Rb2KAu3Bi2 (#166) | DFT (PBEsol) | m_h* (harmonic average over directions): 0.405 mₑ | G_VRH: 7.57 GPa | E_Hill: 20.07 GPa | elastic constant C11: 30.32 GPa | elastic constant C12: 11.76 GPa
Cs2PdF6 (#225), on the lattice of Fr2PdF6 | HSE06 hybrid DFT | Hill-averaged Poisson ratio: 0.285 | polycrystalline longitudinal sound velocity: 2.117 km s⁻¹ | shear sound speed (polycrystalline): 1.160 km s⁻¹ | Debye characteristic temperature from elastic data: 136.5 K
Ba4AsS3 (#221) | PET-MAD-S 1.6 (machine-learned potential) | lowest optical phonon frequency at Γ (imaginary shown as negative): 63.60 cm^-1
Fe4Pt3Pd (#47) | AM05 | average DOS within approximately ±0.2 eV of the Fermi level: 0.716 states/eV per atom | spin polarization near the Fermi level: -46.29 % | highest spin moment of any atom: 2.959 μB
RhCo (#166) | WC (remark: doubtful: it includes the strain energy of another functional's geometry) | energy per atom referenced to the C2/m structure: 13.77 meV atom⁻¹
PtCuF6 (#148), at 4 GPa | DFT (PBEsol) | spin polarization near the Fermi level: -99.88 % | highest spin moment of any atom: 0.663 μB
ordered PtSn0.5Ge0.5Se (#4) | HSE06 hybrid DFT | shortest Pt–X distance (X in the first shell): 2.500 Å | longest Pt bond length in the first coordination shell: 2.634 Å
ordered Ba0.25Sr0.75O (#221) | DFT (PBEsol) | calculated direct gap E_g,dir: 2.321 eV
ordered In0.5Al0.5P0.5Sb0.5 (#11) | r2SCAN meta-GGA | ΔE_f: -0.1 eV atom⁻¹
Ba2IrCuO6 (#87) | PBEsol+DMFT | calculated band gap: 0.0 eV
FeCo2Ni (#123) | PBEsol+SOC | average DOS within approximately ±0.2 eV of the Fermi level: 0.943 states/eV per atom | highest spin moment of any atom: 2.598 μB | maximum on-site orbital magnetic moment (absolute value): 0.073 μB
Ta4CoCu3Al4 (#38), at 5 GPa | r2SCAN meta-GGA | volume per atom: 14 Å³ per atom
beta-lithium phosphate (#31) | evGW@r2SCAN | calculated direct gap E_g,dir: 10.34 eV [experiment: Li3PO4 (γ, Pnma): band gap = 8.0 eV (single crystal)]
La3Rh4Ge4 (#71) | DFT (PBEsol) | volume per atom: 20 Å³ per atom
Ir2ZnAl (#221) | GAM | volume per atom: 14 Å³ per atom
Li2CaGeSe4 (I-42m), on the lattice of Li2PbGeSe4 | DFT (PBEsol) | elastic constant C33: 36.43 GPa | elastic constant C44: 17.68 GPa | Hill-averaged Poisson ratio: 0.309 | polycrystalline longitudinal sound velocity: 3.656 km s⁻¹ | shear sound speed (polycrystalline): 1.924 km s⁻¹ | Debye characteristic temperature from elastic data: 224.5 K
Cu2GaVS4 (#82) | DFT (PBEsol) | magnetic moment per atom: 0.2 μB/atom
Pd6NiAg (#123) | MACE-MPA-0 (machine-learned potential) | ΔE_f: 0.0 eV atom⁻¹
tetragonal VIr | r2SCAN meta-GGA | elastic constant C13: 222.5 GPa | elastic constant C33: 452.8 GPa | elastic constant C44: 157.3 GPa | Hill-averaged Poisson ratio: 0.309 | polycrystalline longitudinal sound velocity: 5.637 km s⁻¹ | shear sound speed (polycrystalline): 2.965 km s⁻¹
SnBiSbTe4 (P21/m) | rev-vdW-DF2 | ΔE_f: -0.2 eV atom⁻¹
Ge6Si5C3 (#8) | PET-OMAD-S (machine-learned potential) | G_VRH: 62.86 GPa | E_Hill: 157.9 GPa | Hill-averaged Poisson ratio: 0.256 | Vickers hardness (empirical model): 9.492 GPa | polycrystalline longitudinal sound velocity: 6.596 km s⁻¹ | shear sound speed (polycrystalline): 3.777 km s⁻¹
cadmium silicon phosphide (CdSiP2) (#122), -2.4% uniaxial strain along [110] | r2SCAN0+SOC | calculated direct gap E_g,dir: 2.893 eV [experiment: unstrained CdSiP2 (chalcopyrite, I-42d): smallest direct gap = 2.75 eV (300 K, A, B, C transitions unresolved, electroreflectance)]
La2NiSe4 (#69) | DFT (PBEsol) | calculated band gap: 0.0 eV
Ti3MoCo4 (#166) | TM (remark: doubtful) | average DOS within approximately ±0.2 eV of the Fermi level: 0.785 states/eV per atom | spin polarization near the Fermi level: -30.18 % | highest spin moment of any atom: 1.383 μB
Rb2Li2ZrTe4 (#21) | DFT (PBEsol) | shear sound speed (polycrystalline): 1.391 km s⁻¹ | Debye characteristic temperature from elastic data: 141.3 K
Zr2Te (#194), on the lattice of Ti2Te | DFT (PBEsol) | elastic constant C33: 330.5 GPa | elastic constant C44: 69.16 GPa | Hill-averaged Poisson ratio: 0.385 | polycrystalline longitudinal sound velocity: 5.430 km s⁻¹ | shear sound speed (polycrystalline): 2.349 km s⁻¹ | Debye characteristic temperature from elastic data: 293.9 K
ordered Cd0.375Hg0.25Zn0.375S (#156) | GLLB-SC | conduction-band effective mass: 0.15 mₑ
MnCoGe (#189) | DFT (PBEsol) (remark: doubtful) | cell length c: 3.493 Å
Ag2ZnIn2S5 (#8) | PET-MAD-S 1.6 (machine-learned potential) | volume per atom: 23 Å³ per atom
LaFe2Sn (#194), on the lattice of LaFe2Ge | MGGAC | magnetic moment per atom: 1.0 μB/atom
ordered Rb0.5Na2.5As (#71), -0.5% biaxial strain in the (010) plane | HSE06 hybrid DFT | calculated direct gap E_g,dir: 0.345 eV | strain-induced change in total energy: 0.312 meV atom⁻¹ | average in-plane normal stress (+ tensile, − compressive): -0.180 GPa
SrRuTeO6 (P-31c) | r2SCAN meta-GGA (remark: doubtful) | conduction-band effective mass: 4.36 mₑ